Calculated properties

Calculations on the (10-12) surface of Sm2HfN3 [P-3m1] with RPBE (remark: on (10−12), N next to Hf, H to Hf and N) yield a dissociative adsorption barrier of gas-phase NH3 (RPBE) of 0.08 eV, a ΔE‡(NH3* dissociation, RPBE) of 0.51 eV and an ETS for NH3 dissociation in RPBE of 0.08 eV.
With RPBE, we obtain for the (11-20) surface of TiMnNi4Cu3Al5 [R3m] (remark: on (11−20), with the saddle 0.10 eV below the gas) a dissociative adsorption barrier of gas-phase NH3 (RPBE) of 0.00 eV.